First-principles data

With hybrid DFT (HSE06), we obtain for Al on Si's site next to interstitial H in β-Si3N4 (P63/m) (net spin 1 μB at charge -1 and 0 μB at charge -2) (remark: one charge is never the lowest (negative U); it has rearranged away from the named sites; the pair isn't bound at some charges) a ΔQ (-1/-2) of 2.91 amu^½ Å and a maximum atomic displacement between charge states -1 and -2 of 0.82 Å.
Calculations on Tc on Ti's site in rutile TiO2 (P42/mnm) (net spin 1 μB at charge +2 and 2 μB at charge +1) with DD-r2SCAN (remark: depends on the cell's size) yield a ΔQ (+2/+1) of 2.11 amu^½ Å and a maximum atomic displacement between charge states +2 and +1 of 0.11 Å.
With hybrid DFT (HSE06), we obtain for cobalt substituting for indium in bixbyite In2O3 (Ia-3) (on the In site with 6 O neighbours at a mean 2.18 Å, net spin 1 μB at charge +1 and 2 μB at charge 0, in a metastable form at charge 0) (remark: a lower electronic state was found) a ΔQ (+1/0) of 2.28 amu^½ Å and a maximum atomic displacement between charge states +1 and 0 of 0.26 Å.
Calculations on Ca on Ga's site next to Cd on Ga's site in wurtzite GaN (P63mc) (net spin 0 μB at charge 0 and 1 μB at charge -1) with DFT (r2SCAN) (remark: the spin is unsure; may be a broken-symmetry spin state; depends on the cell's size) yield a ΔQ (0/-1) of 0.41 amu^½ Å and a maximum atomic displacement between charge states 0 and -1 of 0.03 Å.
Calculations on nitrogen substituting for oxygen neighboring zinc on the gallium site in InGaZnO4 (P2/m) (with its cations ordered, on the O site with 2 Ga + 2 Zn neighbours at a mean 2.03 Å, net spin 1 μB at charge -1 and 0 μB at charge -2) with HISS (remark: the pair isn't bound at some charges) yield a ΔQ (-1/-2) of 5.09 amu^½ Å and a maximum atomic displacement between charge states -1 and -2 of 0.35 Å.
Calculations on W on C's site in C (Fd-3m) (net spin 0 μB at charge -2 and 1 μB at charge -3) with DD-r2SCAN (remark: an unsure charge correction) yield a ΔQ (-2/-3) of 2.04 amu^½ Å and a maximum atomic displacement between charge states -2 and -3 of 0.13 Å.
Calculations on interstitial H near the interface of nitrided SiO2 on Si0.75Ge0.25(110) strained to Si (5.1 Å into the amorphous SiO2 from interface 2, bonded to 1 O at charge +1, bonded to 1 Si at charge -1) with hybrid DFT (HSE06) (remark: one site in one model; its depth differs with its charge; this method missed its lab check; includes rebonding) yield a ΔQ (+1/-1) of 8.6 amu^½ Å.
Calculations on substitutional antimony neighboring substitutional zinc in Si (net spin 1 μB at charge 0 and 0 μB at charge -1) with DD-r2SCAN yield a ΔQ (0/-1) of 1.23 amu^½ Å and a maximum atomic displacement between charge states 0 and -1 of 0.07 Å.
Calculations on technetium substituting for germanium in rutile GeO2 (P42/mnm) (net spin 3 μB at charge 0 and 2 μB at charge -1) with DFT (r2SCAN) (remark: one charge would lose its carrier to a band) yield a ΔQ (0/-1) of 0.76 amu^½ Å and a maximum atomic displacement between charge states 0 and -1 of 0.04 Å.
With HISS, we obtain for nitrogen substituting for oxygen in ordered Hf0.5Zr0.5O2 (Pc) (on the O site with 2 Hf + 2 Zr neighbours at a mean 2.19 Å, and after taking an electron on the O site with 2 Hf + 2 Zr neighbours at a mean 2.19 Å, net spin 0 μB at charge +5 and 1 μB at charge +4, in a metastable form at charge +4) (remark: it has rearranged away from the named sites; one charge is never the lowest (negative U); an unsure charge correction; a lower structure may be missing) a ΔQ (+5/+4) of 5.27 amu^½ Å and a maximum atomic displacement between charge states +5 and +4 of 0.31 Å.
Calculations on molybdenum at an interstitial site in α-Al2O3 (net spin 3 μB at charge +3 and 2 μB at charge +2) with hybrid DFT (HSE06) (remark: the same atoms are lower as another defect) yield a ΔQ (+3/+2) of 1.53 amu^½ Å and a maximum atomic displacement between charge states +3 and +2 of 0.12 Å.
Calculations on carbon substituting for oxygen in HfO2 (Pca21) (on the O site with 4 Hf neighbours at a mean 2.18 Å, net spin 0 μB at charge +6 and 1 μB at charge +5, in a metastable form at charge +6) with DD-r2SCAN (remark: it has rearranged away from the named sites; one charge is never the lowest (negative U); an unsure charge correction; a lower structure may be missing) yield a ΔQ (+6/+5) of 3.19 amu^½ Å and a maximum atomic displacement between charge states +6 and +5 of 0.28 Å.